Computed values

Crystal & Symmetry & Case & Method & Remark & Highest optical phonon frequency at Γ [cm^-1] \\
\hline
Al4P2AsSb & P3m1 & - & r²SCAN & without LO-TO splitting & 434 \\
Au2S3Si & Cmc2_1 & - & r²SCAN & without LO-TO splitting & 540 \\
Se3Sr2 & I4_1md & on the lattice of Ba2Se3 & PET-OMat-S (machine-learned potential) & without LO-TO splitting & 245 \\
ordered SnS0.8Se0.2 & R-3m & - & PET-OMAD-S (machine-learned potential) & without LO-TO splitting & 212 \\
OsGa3 & P42/mnm & at 6 GPa & r²SCAN & without LO-TO splitting & 328 \\
ordered GaP0.8As0.2 & I-4 & - & PET-OMat-S (machine-learned potential) & without LO-TO splitting & 368 \\
Mg3Pb3Se5Te & P3m1 & on the lattice of Mg3Cd3Se5Te & PET-OMAD-S (machine-learned potential) & without LO-TO splitting & 328 \\
BrCaClH4O2 & Imm2 & - & GGA-PBEsol & without LO-TO splitting & 3436 \\